We ran LDA on a nanosheet of ordered GeS0.5Se0.5 (No. 26) (2 layers) (remark: doubtful) and found that its electron affinity is 3.9 eV.
We ran SCAN on the (001) face of rock-salt SnTe (No. 225) (9.4 Å film) and found that its electron affinity is 3.9 eV. In the lab, SnTe (cubic, Fm-3m) shows an electron affinity of 4.5 eV (298 K).
We ran PBE on the (110) face of ordered Mg0.8Zn0.2O (No. 87) (14.2 Å film) and found that its electron affinity is 2.3 eV.
We ran PBE on a nanosheet of GeTe and found that its electron affinity is 3.4 eV.
We ran LDA on a nanosheet of GeBiSbTe4 (No. 160) (2 layers) (remark: doubtful) and found that its electron affinity is 4.4 eV.
When a sheet of Sb4SSeTe4 (C2/m) (1 layer) is calculated with PBE+D3(BJ), the electron affinity is 4.2 eV.
We ran HSE06@PBE on a sheet of H4CdZnO4 (P2/m) (2 layers) and found that its electron affinity is 1.6 eV.
When the (001) surface of MgO (Fm-3m) (4.2 Å film) is calculated with PBE, the electron affinity is 2.0 eV. Experiment gives MgO (Fm-3m) an electron affinity of 1 eV.
When a nanosheet of Sb2Se3 (No. 62) (2 layers) is calculated with r2SCAN+rVV10, the electron affinity is 4.2 eV. As measured, Sb2Se3 (Pnma) has an electron affinity of 4.15 eV.
When the (11-20) surface of Li2NbBiO6 (R-3) (5.2 Å film) is calculated with HSE06@PBE, the electron affinity is 5.3 eV.
We ran revPBE on the (100) face of TiO2-B (5.8 Å film) and found that its electron affinity is 4.4 eV. Measurements on TiO2 (rutile, P42/mnm) find an electron affinity of 3.9 eV (approximate).
We ran PBE on the (100) face of LaAgOS (No. 129) (8.1 Å film) and found that its electron affinity is 2.7 eV.
When the (11-20) face of ordered Rb0.5K0.5H (No. 166) (4.1 Å film) is calculated with PBE+D3(BJ), the electron affinity is 1.0 eV.
When a nanosheet of MoSSe (No. 164) (3 layers) is calculated with PBE0@PBE (remark: doubtful), the electron affinity is 3.6 eV.
When the (11-20) face of ordered In0.5Al0.5P (No. 160) (9.9 Å film) is calculated with r²SCAN, the electron affinity is 4.3 eV.
We ran PBE+D3(BJ) on the (001) face of Cd2P3I (No. 15) (7.4 Å film) and found that its electron affinity is 4.5 eV.
We ran PBEsol on the (100) face of LiSbF2Br2 (No. 31) (7.8 Å film) and found that its electron affinity is 3.6 eV.
When the (001) face of α-MgH2 (No. 136) (13.5 Å film) is calculated with r2SCAN+D4, the electron affinity is 1.7 eV.
We ran HSE06@PBE on the (11-20) surface of wurtzite GaAs (P63mc) (8.1 Å film) and found that its electron affinity is 3.6 eV. Experiment gives GaAs (F-43m) an electron affinity of 4.07 eV (p-type).
We ran rev-vdW-DF2 on a sheet of SnO (Pmn21) (2 layers) and found that its electron affinity is 3.3 eV. Experiment gives SnO (P4/nmm) an electron affinity of 3.8 eV (printed film about 4 nm thick, UPS).
When the (10-10) face of 2H-SiC (No. 186) (13.3 Å film, hydrogen-capped) is calculated with PBE+D3, the electron affinity is 2.4 eV.
We ran LDA on a nanosheet of 2H-SnS2 (No. 164) (4 layers) and found that its electron affinity is 5.4 eV. In the lab, SnS2 (P-3m1) shows an electron affinity of 4.16 eV (single crystal, 300 K, slight surface contamination, possible band bending, XPS and IPES).
When a nanosheet of Sb2Te3 (No. 166) (3 layers) is calculated with PBEsol+D3(BJ), the electron affinity is 4.2 eV.
We ran r2SCAN+D3(BJ) on a nanosheet of skippenite (Bi2Se2Te) (2 layers) and found that its electron affinity is 4.7 eV.
We ran HSE06@PBE on a nanosheet of CdPbSn2Cl8 and found that its electron affinity is 3.8 eV.
We ran PBEsol on the (010) face of monoclinic Ga2Se3 (11.7 Å film) and found that its electron affinity is 4.1 eV.
When the (001) face of galena (PbS) (9.0 Å film) is calculated with r²SCAN, the electron affinity is 3.3 eV. In experiments on PbS (Fm-3m), the electron affinity is 4.6 eV (300 K).
When a nanosheet of ordered MoSe1.5Te0.5 (No. 26) (1 layer) is calculated with PBE (remark: doubtful), the electron affinity is 3.6 eV.
When the (11-20) face of ordered Mg0.5Zn0.5Te (No. 156) (4.4 Å film) is calculated with HSE06@PBE, the electron affinity is 2.7 eV.
We ran LDA on the (100) face of α-PbO2-type GeO2 (6.5 Å film) and found that its electron affinity is 6.9 eV.
We ran SCAN on a nanosheet of CdSbSe3 and found that its electron affinity is 4.8 eV.
We ran r2SCAN+D3(BJ) on a nanosheet of CNH6F (No. 160) (2 layers) (remark: doubtful) and found that its electron affinity is 4.5 eV.